| Formula | System | Method | Remark | 1σ spread of the O 1s core-level binding-energy shift over 26 sites [eV] |
|---|---|---|---|---|
| amorphous multicomponent oxide with In, Ga and Zn cations in a mole ratio of 1:3:2 | O atom (of those within 4 Å) whose 1s level changes most at an O vacancy holding one H (charge -1; with two electrons trapped on metals) | r2SCAN ΔSCF | not checked against measurements; a learned potential made the glass; some sites may ionize in a larger cell; some sites aren't minima in HSE06; some sites include a lasting rearrangement of the glass; most sites are probably less stable than at charge +1 | 0.42 |